r²SCAN+D3(BJ)+SOC gives neutral antisite Nb on the Ru sublattice (Nb_Ru) in NbRuIr2 (P4/mmm) (32-atom cell, μi = μi(pure element)) an energy of formation of 0.19 eV.

PET-OMAD-S (machine-learned potential) gives a neutral C interstitial in Cr5B2Ge (I4/mcm) (32-atom cell, from the pure elements) an energy of formation of 1.77 eV.